Computed values

| Formula | System | Functional | Remark | Minimum O–Zn bond length [Å] | Largest bond length d(O–Zn) [Å] | O–Ga bond length to the adsorbate [Å] |
|---|---|---|---|---|---|---|
| hydroxyl-terminated wurtzite ZnO(0001) with bridging OH at a surface density of 5.6 nm⁻² | surface O atom (bonded to 3 Zn, and to Ga of the adsorbate; level with the adsorbate-free surface's top heavy atom) beside the adsorbed product of the step O-H* + GaMe3 → O-GaMe2* + CH4, at a coverage of 0.92/nm² | r2SCAN+rVV10 | the slab has an unscreened polarization field; the product may have lower forms | 2.03 | 2.23 | 1.89 |